Fe5Ge (P-3m1) by r²SCAN -> modulus of rigidity 47 GPa, elastic modulus (E) 129 GPa